## NH$_{2}$/NH-terminated amorphous Si$_{3}$N$_{4}$ (4.3 NH$_{2}$/nm², 4.3 NH/nm²), RuO4 adsorbed on a full inhibitor layer of acetylacetone (enol) (bound by Hacac + NH2* → C5H7O2* + NH3; 3.4 per nm²), 1.16 nm² cell, gas at 10 Pa
transition-state theory on HSE06-D3(BJ)//r2SCAN+rVV10 results
remark: not checked against measurements; one patch of a glass that a learned potential made; the slab has a lower form; with estimated vibrations
log10 of the equilibrium fractional coverage by the intact molecule at 250 °C, ignoring reactions: -8.3

## bare RuAl(110), C atom (in C10H9Ru; bonded to H and 2 C, and to 2 Ru of the surface) of reacted RuCp2 (split into C10H9Ru (on Al and Ru) and H (on Ru)), coverage 1.00 per nm²
r2SCAN+rVV10 results
remark: other products may be lower
d_C-H: 1.21 Å
smallest bond length d(C–C): 1.47 Å
maximum bond distance r$_{max}$(C–C): 1.50 Å
shortest C–Ru bond length to the surface: 2.12 Å
length of the longest bond from carbon to surface ruthenium: 2.34 Å
height above the topmost non-hydrogen atom of the adsorbate-free surface: 1.8 Å

## hydrogenated amorphous silicon-carbon alloy (a-SiC:H) with 42 at.% H (model composition Si$_{40}$C$_{44}$H$_{60}$), one Ne atom, at one cell's lowest site, centred 2.41 Å from the nearest atom of the undisturbed glass, closest contact Ne to H 2.45 Å, at rest
r2SCAN+rVV10 results
remark: the glass is a bond-switching model
q$_{Bader}$(Ne): -0.02 e
largest atomic displacement u$_{max}$ (glass atoms only): 0.05 Å
host strain energy: 0.00 eV

## rutile TiO$_{2}$ with 1 Ti replaced by Al and 1 by Ta in a supercell of 8 formula units, lowest arrangement found, (110) film at +2% biaxial strain, space group P1, the ideal rutile cell's axes a ≤ b
DFT (PBEsol) results
remark: not checked against measurements; for one orientation of the dopants
a-axis length: 4.614 Å
cell length b: 4.617 Å
c-axis length: 3.008 Å
V$_{f}$.u.: 32.02 Å3
maximum deviation of the cell angles from 90°: 2.0 °

## anatase TiO2 with 4 Al for Ti and 2 O vacancies in 12 formula units, lowest arrangement found, stress-free, space group C2/c
HSE06 on r2SCAN+rVV10 geometries results
remark: not checked against measurements
calculated VBM–CBM gap: 4.8 eV

## MoSi$_{2}$ (space group I4/mmm, No. 139), solute Li atoms, rich limits set by the pure elements or spontaneous vacancies, ignoring other compounds
optB86b-vdW on r2SCAN geometries results
remark: not checked against measurements; may not be converged with the cell's size; this route is in doubt
activation energy for interstitial diffusion at equilibrium under Mo-rich conditions, referenced to the most stable site: 4.91 eV
activation energy for interstitial diffusion at equilibrium under Si-rich conditions, referenced to the most stable site: 4.22 eV

## N$_{2}$ on Rh(111)
rev-vdW-DF2 results
d(N_ads–Rh_surf), shortest: 1.93 Å
nitrogen–nitrogen bond length in the adsorbate: 1.12 Å

## amorphous Ga2O3, hydroxyl's O at an O vacancy holding two H (charge +2)
HSE06 ΔSCF on r2SCAN geometries results
remark: a learned potential made the glass
1σ scatter in ΔE$_{B}$(O 1s) over 4 sites: 0.24 eV

## *SiIN(C(CH$_{3}$)(NCH$_{3}$))(CH$_{3}$) dissociation to *Me-amd + *SiI on the Ni termination of δ-Ni$_{2}$Si(100) (unit cell with b < a < c), Me-amd: N,N'-dimethylacetamidinate
harmonic transition-state theory on RPBE//rev-vdW-DF2 results
remark: a bond is so stretched that an adsorbate may be little more than its pieces
log10 of the reverse rate constant in s⁻¹ at 300 °C, per site at unit coverages: 8.7

## reaction NbF$_{5}$* + Si* → NbF$_{4}$* + SiF* on Si-terminated NbSi$_{2}$(10$\bar{1}$2)
r2SCAN+rVV10//rev-vdW-DF2 results
remark: the same calculation in rev-vdW-DF2 missed its lab check
transition-state energy relative to the separately adsorbed reactants: 0.82 eV

## In-Zn-O in the amorphous phase (In:Zn at. ratio 1:3), Zn atom (bonded to 4 O; 2.29 Å from the defect) at interstitial H (charge +1; as a hydroxyl; nearest metals Zn at 2.3 Å, Zn at 2.4 Å, Zn at 2.5 Å, Zn at 2.6 Å and Zn at 2.7 Å)
LAK on r2SCAN geometries results
remark: such values missed their lab check; a learned potential made the glass
⁶⁷Zn quadrupolar coupling constant C_Q: -23.8 MHz

## bare NiAl(110), Cl atom (bonded to Al and 2 Ni of the surface) of adsorbed atomic Cl, coverage 1.08 per nm²
RPBE ΔSCF on r2SCAN+rVV10 geometries results
remark: its lab check passed, but had no case like this
Cl 2p3/2 XPS peak position on a Fermi-referenced binding-energy scale calibrated with one measured line: 198.90 eV

## monolayer α-In$_{2}$Se$_{3}$, at -1% biaxial strain, relaxed from a polar start, fourfold metal below and sixfold above
HSE06 on r2SCAN+rVV10 geometries results
remark: not checked against measurements; another form is lower than the polar one
OOP 2D polarization (positive when pointing up): -12.52 pC/m
electrostatic potential step ΔV (upper minus lower vacuum): -1.414 V

## gas-phase reaction SbF3 → SbF2 + F
a collision-limit estimate on r2SCAN-D4//PBE0-D3(BJ) results
remark: not checked against measurements
maximum possible log10 k∞ at 200 °C, k∞ in s⁻¹: -36.4
maximum possible log10 k∞ at 300 °C, k∞ in s⁻¹: -27.0
maximum possible log10 k∞ at 400 °C, k∞ in s⁻¹: -20.4

## HfN (space group Fm$\bar{3}$m, No. 225), S randomly substituted for N, 12.0 per 100 lattice sites, or 24% of the N sites
DFT (PBEsol) results
g(E$_{F}$), electronic density of states per atom at the Fermi level: 0.34 states/(eV atom)

## the reaction Ta(CH3)2Cl2* → Ta(CH3)2Cl* + Cl* on N-terminated ε-TaN(10-11)
harmonic transition-state theory on rev-vdW-DF2 results
remark: this method missed its lab check on barriers
log10(k$_{1}$/s⁻¹), forward step, T = 200 °C: 12.5
log10(k$_{1}$/s⁻¹), forward step, T = 300 °C: 12.7
log10(k$_{1}$/s⁻¹), forward step, T = 400 °C: 12.9
log10 of the reverse rate constant in s⁻¹ at 300 °C, per site at unit coverages: 5.1